## FeNiB2 (Pmn21)
DFT (PBE) results
remark: doubtful
density of states within about 0.2 eV of the Fermi energy: 0.365 states/eV per atom

## PbSiGe2 (R3m)
RPBE results
density of states within about 0.2 eV of the Fermi energy: 0.156 states/eV per atom
⟨v_F⟩: 6.004 10⁵ m/s

## B2 CoAl (Pm-3m), (110) surface, 16.2 Å film
RPBE results
density of states within about 0.2 eV of the Fermi energy: 0.485 states/eV per atom

## Mo, (001) slab, t ≈ 8 Å, outermost Mo atoms replaced with Au
DFT (PBE) results
density of states within about 0.2 eV of the Fermi energy: 0.961 states/eV per atom

## L12 TiCo3 (Pm-3m)
DFT (r2SCAN) results
remark: doubtful
density of states within about 0.2 eV of the Fermi energy: 0.794 states/eV per atom
⟨v_F⟩: 2.915 10⁵ m/s
degree of spin polarisation around E_F: -91.60 %
largest on-site spin moment: 1.288 Bohr magnetons

## TiNbCN (R3m)
DFT (PBE) results
density of states within about 0.2 eV of the Fermi energy: 0.354 states/eV per atom
⟨v_F⟩: 6.161 10⁵ m/s

## Ag2GaSn (P-6m2), (11-20) surface, 6.5 Å film
DFT (PBEsol) results
remark: doubtful
density of states within about 0.2 eV of the Fermi energy: 0.332 states/eV per atom

## CuAl7 (R-3m)
DFT (PBE) results
density of states within about 0.2 eV of the Fermi energy: 0.373 states/eV per atom